Computed values

According to PW6B95-D3(BJ)//ωB97X-D3(BJ), the gas-phase protolysis WO2Cl2 + (CH3)3CNH2 → WO2((CH3)3CNH)Cl + HCl (remark: the same calculation in ωB97M-V missed its lab check on activation energies) has an enthalpy of activation at 298 K (singlet pathway, from separated reactants) of 32.0 kJ mol⁻¹. At the PW6B95-D3(BJ)//ωB97X-D3(BJ) level, the gas-phase reaction MoCp2 + Si(OOH)(OSiH3)3 → MoH(OOSi(OSiH3)3)Cp2 (second reactant: a molecular model of a hydroperoxide; surface modeled: silica) (remark: not checked against measurements) shows an enthalpy of activation at 298 K (singlet pathway, from separated reactants) of -2.7 kJ mol⁻¹. According to r2SCAN-D4//ωB97X-D3(BJ), the gas-phase abstraction Rh(EtCp)(cod) + OH → Rh(cyclo[C(CHCH3)CHCHCHCH])(cod) + H2O (cod: 1,5-cyclooctadiene) (remark: the same calculation in ωB97M-V missed its lab check on activation energies) has a H(TS) − H(separated reactants) at 298 K on the doublet (S = 1/2) surface of -63.6 kJ mol⁻¹. According to r2SCAN-D4//ωB97X-D3(BJ), the gas-phase abstraction B(CH3)3 + Br → B(CH2)(CH3)2 + HBr (remark: the same calculation in ωB97M-V missed its lab check on activation energies; the saddle lies below the separated products) has a H(TS) − H(separated reactants) at 298 K on the doublet (S = 1/2) surface of 0.3 kJ mol⁻¹. At the ωB97M-V//ωB97X-D3(BJ) level, the gas-phase ligand exchange VCl4 + SiH(CH3)3 → VHCl3 + SiCl(CH3)3 (remark: not checked against measurements) shows a H(TS) − H(separated reactants) at 298 K on the doublet (S = 1/2) surface of 72.2 kJ mol⁻¹. According to ωB97M-V//ωB97X-D3(BJ), the homogeneous gas reaction in which Al(CH3)2Cl and GeH4 swap ligands to yield AlH(CH3)Cl and GeH3CH3 (remark: not checked against measurements) has an enthalpy of activation at 298 K (singlet pathway, from separated reactants) of 120.9 kJ mol⁻¹. At the PBE0-D3(BJ)//ωB97X-D3(BJ) level, the gas-phase protolysis MoO2(acac)2 + CH3OH → MoO2(CH3O)(acac) + Hacac (Hacac: acetylacetone (enol), acac: acetylacetonate) (remark: the same calculation in ωB97M-V missed its lab check on activation energies; the saddle lies below the separated products) shows an enthalpy of activation at 298 K (singlet pathway, from separated reactants) of -19.0 kJ mol⁻¹. According to PBE0-D3(BJ)//ωB97X-D3(BJ), the reaction of B(CH3)3 with CH3SH to form B(CH3)2(SCH3) and CH4 in the gas phase (remark: the same calculation in ωB97M-V missed its lab check on activation energies) has an enthalpy of activation at 298 K (singlet pathway, from separated reactants) of 65.2 kJ mol⁻¹. According to PBE0-D3(BJ)//ωB97X-D3(BJ), the homogeneous gas reaction in which RhCl3 and SiH2I2 swap ligands to yield RhCl2I and SiH2ClI (remark: not checked against measurements; a ground state's spin is unsure; a lower saddle may exist) has a transition-state enthalpy relative to the separated reactants at 298 K for the triplet pathway of -58.0 kJ mol⁻¹. According to PBE0-D3(BJ)//ωB97X-D3(BJ), the abstraction reaction VCl4 + CH3 → VCl3 + CH3Cl in the gas phase (remark: the same calculation in ωB97M-V missed its lab check on activation energies) has a transition-state enthalpy relative to the separated reactants at 298 K for the triplet pathway of -2.3 kJ mol⁻¹. According to ωB97M-V//ωB97X-D3(BJ), the gas-phase silylation TaH3Cp2 + Si2H6 → TaH2(SiH3)Cp2 + SiH4 (remark: not checked against measurements) has an enthalpy of activation at 298 K (singlet pathway, from separated reactants) of 182.4 kJ mol⁻¹. At the PBE0-D3(BJ)//ωB97X-D3(BJ) level, the gas-phase oxidative addition NbHCp2 + H2O → NbH2Cp2(OH) (remark: the same calculation in ωB97M-V missed its lab check on activation energies) shows an enthalpy of activation at 298 K (singlet pathway, from separated reactants) of 25.8 kJ mol⁻¹.